a free-standing (010) film of 6 cation layers cut from brookite (Pbca) TiO2 (indexed on a 9.2 × 5.4 × 5.1 Å cell, with 2 H2O taken up on each face per 47 Å² cell) was studied in r2SCAN+rVV10 (remark: not checked against measurements), where its surface stress f along the 5.12 Å cell axis (f > 0 for tension) equals -0.24 N/m, its surface stress τ transverse to the 5.12 Å unit-cell edge (τ > 0 tensile) equals -0.63 N/m and its magnitude of the surface shear stress along the 5.12 Å cell edge equals 0.04 N/m.